DFT results

transition-state theory on rev-vdW-DF2//r²SCAN+rVV10 run on bare TiN(100), reaction [C2H3O2]* + Ru(EtCp)(NC4H4) → EtCp* + [C2H3O2]Ru(NC4H4)* (Ru(EtCp)(NC4H4) = (ethylcyclopentadienyl)(pyrrolyl)ruthenium) at a full inhibitor layer of acetic acid (bound by AcOH → C2H3O2* + ½ H2; 5.6 per nm²), 1.78 nm² cell, gas at 10 Pa (remark: not checked against measurements; from a constrained structure, not a true saddle; its electronic state is in doubt; the final products' energy is unknown; with estimated vibrations) finished: log₁₀ of the net reaction rate per surface site (s⁻¹) at 150 °C, side reactions ignored = -59.0, log₁₀ of the net reaction rate per surface site (s⁻¹) at 250 °C, side reactions ignored = -47.9, log₁₀ of the net reaction rate per surface site (s⁻¹) at 350 °C, side reactions ignored = -40.3
transition-state theory on r²SCAN+rVV10 run on bare Cu(111) slab, reaction RuO4 → RuO3* + O* at a full inhibitor layer of butyl(dimethylamino)dimethylsilane (bound by SiMe2(nBu)(NMe2) → SiC8H20N* + ½ H2; 1.3 per nm²), less one molecule per cell,, A = 1.48 nm², P = 10 Pa (remark: not checked against measurements; the product can fall back, so it assumes a further step that takes 1 s; with estimated vibrations) finished: log₁₀ of the net reaction rate per surface site (s⁻¹) at 150 °C, side reactions ignored = -3.3, log₁₀ of the net reaction rate per surface site (s⁻¹) at 250 °C, side reactions ignored = -2.6, log₁₀ of the net reaction rate per surface site (s⁻¹) at 350 °C, side reactions ignored = -2.0
transition-state theory on r²SCAN+rVV10 run on bare Ru(0001) slab, reaction HfCl4 → HfCl3* + Cl* at a full inhibitor layer of 1,3-diisopropylimidazol-2-ylidene (bound by IiPr → C9H15N2* + ½ H2; 1.9 per nm²), less one molecule per cell,, A = 1.57 nm², P = 10 Pa (remark: not checked against measurements; the product can fall back, so it assumes a further step that takes 1 s; with estimated vibrations) finished: log₁₀ of the net reaction rate per surface site (s⁻¹) at 150 °C, side reactions ignored = -0.3, log₁₀ of the net reaction rate per surface site (s⁻¹) at 250 °C, side reactions ignored = -0.1, log₁₀ of the net reaction rate per surface site (s⁻¹) at 350 °C, side reactions ignored = 0.0
r²SCAN+rVV10 run on aminated (001) surface of monoclinic HfO2 with bridging NH2 and OH densities of 3.8 and 3.8 nm⁻², respectively, reaction Mo(CO)6 → Mo(CO)5* + CO, 1.06 nm² of surface per supercell (remark: the slab has a lower form) finished: Mo–O bond length of the newly formed bond in the product = 2.39 angstrom
rev-vdW-DF2//r²SCAN+rVV10 run on bare W(110), reaction TaCl5 → TaCl4* + Cl* at a full inhibitor layer of aniline (bound by aniline → C6H6N* + ½ H2; 2.7 per nm²), 1.48 nm² cell (remark: not checked against measurements; an unconfirmed saddle) finished: ΔETS (vs. separated reactants) = -0.99 eV, activation energy from the adsorbed state = 0.07 eV, transition-state destabilization by the inhibitor (positive if raised), inhibited minus uninhibited surface at their respective best sites = 2.99 eV
transition-state theory on ωB97M-V//r²SCAN+rVV10 run on methylated a-SiO2 (SiOCH model) with 2.8 Si-CH3 and 1.4 OH per nm², reaction O-[C3H9Si]* + Ir(MeCp)(chd) → O-Ir(chd)* + [C3H9Si]MeCp (Ir(MeCp)(chd) = (1,3-cyclohexadiene)(methylcyclopentadienyl)iridium) at a full inhibitor layer of (dimethylamino)trimethylsilane (bound by SiMe3(NMe2) + H* → SiC3H9* + C2H7N; 0.7 per nm²), A = 1.45 nm², P = 10 Pa (remark: not checked against measurements; a higher saddle may lie on the way; one patch of a glass that a learned potential made; the slab may have a lower form; with estimated vibrations) finished: log₁₀ of the net reaction rate per surface site (s⁻¹) at 150 °C, side reactions ignored = -34.6, log₁₀ of the net reaction rate per surface site (s⁻¹) at 250 °C, side reactions ignored = -28.2, log₁₀ of the net reaction rate per surface site (s⁻¹) at 350 °C, side reactions ignored = -23.9